Simulation summary

wurtzite GaN in P63mc, As on N's site next to Fe on Ga's site, charge 0, spin 5/2, about C3v symmetry, nucleus: Ga with 4 N at 1.96 to 1.97 Å, 5.62 Å from the atom with the most spin / HSE06 hybrid DFT (remark: the isotropic part lacks core polarization) / ⁶⁹Ga A-tensor eigenvalue of least magnitude: -2.63 MHz / intermediate-magnitude principal value of the ⁶⁹Ga hyperfine tensor: -3.08 MHz / gallium-69 hyperfine parameter along the principal axis of strongest coupling: -3.08 MHz
magnesium monoxide (MgO) in Fm-3m, no. 225, gallium-for-magnesium substitution next to a lithium-for-magnesium substitution, charge -1, spin 1/2, about C2v symmetry, nucleus: Ga with 4 O at 2.03 to 2.19 Å, part of the defect and with the most spin / HSE06 hybrid DFT (remark: this charge is never the stable one; the isotropic part lacks core polarization) / ⁶⁹Ga A-tensor eigenvalue of least magnitude: 7762 MHz / intermediate-magnitude principal value of the ⁶⁹Ga hyperfine tensor: 7762 MHz / gallium-69 hyperfine parameter along the principal axis of strongest coupling: 7803 MHz
β-gallia, strontium-for-gallium substitution, charge +2, spin 3/2, on the Ga site with 6 O at a mean 2.00 Å, about Cs symmetry, nucleus: Ga with 4 O at 1.83 to 1.92 Å, 4.67 Å from the atom with the most spin, mean of 2 alike / HSE06 hybrid DFT (remark: a lower, rearranged state exists; a state with opposed spins is lower; the ground state is unsure; the isotropic part lacks core polarization) / ⁶⁹Ga A-tensor eigenvalue of least magnitude: -15.4 MHz / intermediate-magnitude principal value of the ⁶⁹Ga hyperfine tensor: -15.9 MHz / gallium-69 hyperfine parameter along the principal axis of strongest coupling: -16.3 MHz
cubic gallium monophosphide, oxygen-for-phosphorus substitution next to an interstitial hydrogen atom, charge +1, spin 1/2, about Cs symmetry, nucleus: Ga with 4 P at 2.35 to 2.36 Å, 3.73 Å from the atom with the most spin, mean of 2 alike / HSE06 hybrid DFT (remark: this charge is never the stable one; the isotropic part lacks core polarization) / ⁶⁹Ga A-tensor eigenvalue of least magnitude: 67.6 MHz / intermediate-magnitude principal value of the ⁶⁹Ga hyperfine tensor: 69.1 MHz / gallium-69 hyperfine parameter along the principal axis of strongest coupling: 83.6 MHz